4H-SiC [P6₃mc, no. 186], magnesium–gallium complex (Mg_Si–Ga_Si), 4H polytype, charge 0, spin 3/2, on the hexagonal site of Si and the quasi-cubic site of Si, about Cs symmetry, nucleus: Si with 4 C at 1.82 to 1.89 Å, 1.82 Å from the atom with the most spin, mean of 2 alike
functional: r2SCAN on HSE06 geometries
remark: the isotropic part lacks core polarization
isotropic hyperfine constant a(²⁹Si): 10.1 MHz
anisotropic HF interaction constant b for ²⁹Si (defined by A∥ = a + 2b): -0.39 MHz

β-Si₃N₄ [P6₃/m, no. 176], osmium-for-silicon substitution, charge +1, spin 1/2, about Cs symmetry, nucleus: Si with 4 N at 1.73 to 1.75 Å, 3.26 Å from the atom with the most spin, mean of 2 alike
functional: HSE06
remark: the isotropic part lacks core polarization
isotropic hyperfine constant a(²⁹Si): -22.4 MHz
anisotropic HF interaction constant b for ²⁹Si (defined by A∥ = a + 2b): -2.10 MHz

diamond cubic Si [Fd-3m], Au on Si's site next to interstitial Li, charge -1, spin 1/2, about C1 symmetry, nucleus: Si with 4 Si at 2.35 to 2.37 Å, 5.88 Å from the atom with the most spin
functional: DD-PBE0 on HSE06 geometries
remark: the isotropic part lacks core polarization
isotropic hyperfine constant a(²⁹Si): -20.4 MHz
anisotropic HF interaction constant b for ²⁹Si (defined by A∥ = a + 2b): -3.46 MHz

HfSiO4 [I41/amd], Fe on Hf's site, charge -1, spin 5/2, about D2d symmetry, nucleus: Si with 4 O at 1.62 to 1.63 Å, 3.56 Å from the atom with the most spin, mean of 4 alike
functional: PBEsol on HSE06 geometries
remark: the isotropic part lacks core polarization
isotropic hyperfine constant a(²⁹Si): -3.17 MHz
anisotropic HF interaction constant b for ²⁹Si (defined by A∥ = a + 2b): -0.59 MHz